r2SCAN gives the hcp Ru(0001) / 7 atomic planes of N-terminated rock-salt TaN(111) / hcp Ru(0001) junction (listed from the bottom up, matched at 4:3:4 surface cells, strained by up to 0.3%, each crystal's close-packed rows turned from the last one's by 30° then 30°) (remark: this method missed its lab check; an idealized interface; a layer is distorted or partly rebuilt; counted to the lower form of the bare face) an adhesion energy Wad between the bottom Ru and the TaN film of 1.68 J m⁻² and an adhesion energy between the TaN and the upper Ru of 1.68 J m⁻². RPBE predicts that the D022 Al3Ti(112) / 7 atomic planes of N-terminated rock-salt TiN(111) / D022 Al3Ti(112) junction (listed from the bottom up, matched at 3:10:3 surface cells, strained by up to 2.9%, each crystal's close-packed rows turned from the last one's by 28° then 28°, the two leads aligned) (remark: the same calculation in r2SCAN missed its lab check; an idealized interface; a lower structure may exist) has a Wad (TiN/upper Al3Ti) of 2.79 J m⁻².